DFT results

## ordered KTa₀.₅Nb₀.₅O₃ [P4/mmm, No. 123]
RPBE results
theoretical minimum direct band gap: 1.910 eV

## ordered Ga₀.₅Al₀.₅N [R3m, No. 160], (112̄0) in-plane biaxial strain of +2%
HSE06@PBE results
theoretical minimum direct band gap: 3.614 eV

## WSTe [P63mc]
DFT-PBE results
theoretical minimum direct band gap: 1.472 eV

## BAlP₂ [P4̄m2, No. 115]
HSE06@PBE results
theoretical minimum direct band gap: 1.464 eV

## ordered Sn₀.₅Ge₀.₅Se₂ [I4̄, No. 82], (001) in-plane biaxial strain of -0.75%
DFT-PBE results
theoretical minimum direct band gap: 1.386 eV

## Cu₅AuCl₆ [R3, No. 146]
DFT (LDA) results
remark: doubtful: it relaxed to a cell whose proportions differ from the given one's by over 8%
theoretical minimum direct band gap: 0.856 eV

## SrSc2TiO6 [R32]
AM05 results
theoretical minimum direct band gap: 2.374 eV

## TiSiO₄ [Pmma, No. 51], same cell size and shape as SnSiO₄
DFT-PBE results
theoretical minimum direct band gap: 2.920 eV